Simulation summary

According to r2SCAN+rVV10 with HSE06 band edges, P-421m BaSe3(100) on P-3m1 Ag2BaS2(0001) has a valence band offset Ev(film) − Ev(substrate) of -0.335 eV and a conduction band offset Ec(film) − Ec(substrate) of -0.465 eV. At the r2SCAN+rVV10 with HSE06 band edges level, InP(111)B with a rhombohedral Al₂O₃(0001) overlayer shows a valence band offset Ev(film) − Ev(substrate) of -2.47 eV and a conduction band offset Ec(film) − Ec(substrate) of 4.35 eV. According to r2SCAN+rVV10 with HSE06 band edges, HfSiO₄(101) with a ZnSe₂(110) overlayer has a valence band offset Ev(film) − Ev(substrate) of 1.42 eV and a conduction band offset Ec(film) − Ec(substrate) of -4.21 eV. According to r2SCAN+rVV10 with HSE06 band edges, InF₃(101̄4) with an YN(100) overlayer has a valence band offset Ev(film) − Ev(substrate) of 4.99 eV and a conduction band offset Ec(film) − Ec(substrate) of -0.384 eV.